First-principles data

freestanding HfO2 membrane with (101) faces and 8 cation layers, derived from the polar oIII polymorph (Pca2_1), biaxially strained by +3%, positive and negative faces capped with OH⁻ and H⁺ respectively, 1 of each per 39 Å² cell, polar axis [001] / r2SCAN+rVV10 (remark: not checked against measurements) / percent change in the distance between cation planes 7 and 8 with respect to the bulk (counting from the positively polarized surface) -13.1 %